K2TiTe2S (C2/c, no. 15)
functional: r2SCAN+rVV10
electrons per atom (filled shells, Te 5p): 4.8
band centre from the valence band top (filled shells, Te 5p): -2.01 eV
electrons per atom (filled shells, S 3p): 4.9
band centre from the valence band top (filled shells, S 3p): -2.55 eV

Ca2AgAu4Al3 (P-4m2, no. 115)
functional: DFT-r2SCAN
resistivity times mean free path along worst axis: 23.6 ×10⁻¹⁶ Ω m²

Ba2Cu2CmNbO8 (P4/mmm)
functional: r2SCAN+U
nearest neighbours (Nb–O): 1.96 Å
nearest neighbours (Cu–O): 1.99 Å
nearest neighbours (Cm–O): 2.48 Å
nearest neighbours (Ba–O): 2.83 Å

Ca3Fe2W2O12 (Pm, no. 6)
functional: r2SCAN+U
electron effective mass: 2.30 m_e

C18H16N2S3 (C2/c)
functional: r2SCAN+rVV10 shifted to the HSE06 gap
onset of direct absorption at 1 per μm: 4.36 eV
calculated onset above band gap: 0.04 eV
onset of direct absorption at 10 per μm: 4.70 eV
direct absorption at 589 nm: 0.00 per μm
efficiency of an ideal solar cell 0.5 μm thick by direct absorption: 0.0 %

La8Ga2Al (Immm, no. 71)
functional: DFT-r2SCAN
electrons per atom (filled shells, La 5d): 2.3
band centre from the Fermi level (filled shells, La 5d): -1.24 eV
electrons per atom (filled shells, La 4f): 0.1
band centre from the Fermi level (filled shells, La 4f): -0.85 eV
electrons per atom (filled shells, Ga 4s): 1.2
band centre from the Fermi level (filled shells, Ga 4s): -5.93 eV

Zr2Cu2Ga3 (Cmcm, no. 63)
functional: DFT-r2SCAN
states at the Fermi level: 0.25 per eV per atom

SrPdBi3 (Pmn2_1, no. 31)
functional: r2SCAN+rVV10
interband ε2 (0.5 eV): 68
interband ε2 (0.75 eV): 38
interband ε2 (1 eV): 30
interband ε2 (1.25 eV): 27
interband ε2 (1.5 eV): 23
interband ε2 (2 eV): 18

Fr3KCd2F9 (P-3m1, no. 164)
functional: DFT-r2SCAN
states at the Fermi level per eV per atom of its element (Cd 4d): 0.41
states at the Fermi level per eV per atom of its element (F 2p): 0.37

WRh2Pt (Amm2, no. 38)
functional: DFT-r2SCAN
volume: 14.4 Å³/atom

Ca2Pt4Ge3Si (P-4m2, no. 115)
functional: DFT-r2SCAN
unscreened plasma energy of free electrons: 4.86 eV
least unscreened plasma energy over polarisations: 2.04 eV
lowest plasmon: 16.25 eV
plasmonic quality −ε1/ε2 at 633 nm: 0.81
sunlight absorbed by an opaque piece: 35 %
daylight through a 10 nm film: 38 %

Ni(IO3)2 (P2_1, no. 4)
functional: DFT-r2SCAN
electrons per atom (filled shells, Ni 3d): 8.2
band centre from the valence band top (filled shells, Ni 3d): -1.32 eV
electrons per atom (filled shells, I 5p): 2.2
band centre from the valence band top (filled shells, I 5p): -5.75 eV
electrons per atom (filled shells, O 2p): 4.9
band centre from the valence band top (filled shells, O 2p): -3.22 eV